We ran r2SCAN+U+rVV10 on RbNiRhCl6 (space group P312) and found that its mean Ni spin moment together with the spin it induces in its surroundings is 2 μ_B.
When NiMnF6 (space group R-3) is calculated with r2SCAN+U, the mean Ni spin moment together with the spin it induces in its surroundings is 2 μ_B and the mean Mn spin moment together with the spin it induces in its surroundings is 3 μ_B.
We ran r2SCAN+U on TlMn(SO4)2 (space group P-1) and found that its mean Mn spin moment together with the spin it induces in its surroundings is 4 μ_B.
When K2CuMnCl5 (space group Cmc2_1) is calculated with r2SCAN+U+rVV10, the mean Mn spin moment together with the spin it induces in its surroundings is 5 μ_B.
When Cs2ReI5Br (space group I4mm) is calculated with r2SCAN+rVV10, the mean Re spin moment together with the spin it induces in its surroundings is 3 μ_B.
We ran r²SCAN on Sr3CaRhO6 (space group R-3c) and found that its mean Rh spin moment together with the spin it induces in its surroundings is 1 μ_B.
When KFePdO4 (space group P2/m) is calculated with r2SCAN+U, the mean Fe spin moment together with the spin it induces in its surroundings is 5 μ_B.
When Fr2RbCrF6 (space group Fm-3m) is calculated with r2SCAN+U, the mean Cr spin moment together with the spin it induces in its surroundings is 3 μ_B.
We ran r²SCAN on PdAs2O6 (space group P-31m) and found that its mean Pd spin moment together with the spin it induces in its surroundings is 2 μ_B.
When GdTeAt (space group Pmmn) is calculated with r2SCAN+rVV10, the mean Gd spin moment together with the spin it induces in its surroundings is 7 μ_B.
We ran r2SCAN+U+rVV10 on RbCu2ThCl8 (space group P-1) and found that its mean Cu spin moment together with the spin it induces in its surroundings is 0.50 μ_B.
When AgTcF5 (space group C2/c) is calculated with r²SCAN, the mean Tc spin moment together with the spin it induces in its surroundings is 3 μ_B.